First-principles data

## orthorhombic lithium barium bismuth telluride LiBa4BiTe3 (space group Pmmn, orthorhombic)
r2SCAN+rVV10 results
heat of formation: -1.72 eV atom⁻¹

## orthorhombic calcium gold silicide Ca8Au3Si12 (space group Amm2, orthorhombic)
r2SCAN meta-GGA results
theoretical VBM–CBM gap: 0.00 eV

## ullmannite-type BiIrSe(110)
r2SCAN meta-GGA results
surface energy per unit area: 1.16 J m⁻²

## trigonal magnesium palladium tungsten oxide MgPdWO6 (space group P312, trigonal)
a fit to the RPA's screening (on r2SCAN's bands) results
inverse screening length μ: 1.40 Å⁻¹